formula, space group, case, functional, remark, result
wurtzite AlN, P6₃mc, "Ti-H pair (Ti_{Al}–Hᵢ), charge -1, spin 1/2, about Cs symmetry, nucleus: Al with 4 N at 1.86 to 1.90 Å, 3.13 Å from the atom with the most spin", HSE06, -, ²⁷Al CQ -1.61 MHz; nuclear quadrupole coupling asymmetry η 0.50; ∫(ρ↑ − ρ↓) dV over the atom's Voronoi cell 0.005 electrons; s-orbital spin population in the atom's PAW sphere 0.002 electrons; PAW-sphere p spin population of the atom 0.001 electrons; d-projected spin magnetization within the atom's PAW sphere 0.001 electrons
α-Al₂O₃, R-3c, "La-Zr pair (La_{Al}–Zr_{Al}), charge +2, spin 1/2, about C1 symmetry, nucleus: Al with 6 O at 1.78 to 2.03 Å, 1.97 Å from the atom with the most spin", r²SCAN on HSE06 geometries, -, ²⁷Al CQ 5.25 MHz; ∫(ρ↑ − ρ↓) dV over the atom's Voronoi cell -0.006 electrons
HfZrO4, Pc, "Al on Zr's site next to Sc on Hf's site, polar orthorhombic phase, Hf and Zr in alternate (001) planes, charge -1, spin 1/2, about C1 symmetry, nucleus: Al with 6 O at 1.92 to 2.00 Å, part of the defect, 1.94 Å from the atom with the most spin", DD-PBE0 on HSE06 geometries, this charge is never the stable one, ²⁷Al CQ 2.99 MHz; ∫(ρ↑ − ρ↓) dV over the atom's Voronoi cell -0.008 electrons